Simulation summary

- Ag3CuAl2 (110) (space group No. 99), 4.3 Å thick film: PBEsol work function 4.40 eV
- NbMoGe4 (space group No. 12): r²SCAN closest atom–atom distance 2.711 Å
- ZrCu2Ga (110) (space group No. 225), 6.5 Å thick film: HISS DOS within ~0.2 eV of E_F 0.407 states/eV per atom
- MnB (space group Cmcm): PBEsol DOS within ~0.4 eV of E_F 0.674 states/eV per atom, spin polarisation near the Fermi level 26.04 %, maximum local spin moment 1.648 μB
- Hg2ZnCdS4 (space group No. 8): HSE06 calculated band gap 1.22 eV
- Pt4Ag (001) (space group No. 12), 12.0 Å thick film: TM DOS within ~0.2 eV of E_F 1.456 states/eV per atom
- Ca6IrAg5 (space group No. 65): r²SCAN volume 23.9 Å^3/atom
- CrAsTe (100) (space group No. 29), 12.6 Å thick film: TPSS magnetization M 1.00 μ_B/atom
- ordered Ta0.8Nb0.2C (001) (space group No. 87), 8.9 Å thick film: r²SCAN mean nearest-neighbour distance 2.129 Å, film thickness measured between the outermost atomic centers 6.828 Å, closest atom–atom distance 2.036 Å
- Ra2TeH2 (space group No. 139): r²SCAN compression modulus 30 GPa
- NbSeO5 (space group No. 1), substitutional Bi impurity at the Nb site (Bi(Nb)) (6-fold site), 1 of 4 replaced: OFR2 (remark: doubtful: it includes the strain energy of another functional's geometry) substitutional energy 7.05 eV
- Rh2Au3Zn4 (space group P-3m1), (0001) surface, 8.2 Å film: PBEsol+DMFT long-time d-shell moment in the paramagnet (maximum over sites) 0.063 μB, largest instantaneous d-shell magnetic moment 1.044 μB, quasiparticle mass enhancement 1/Z 1.071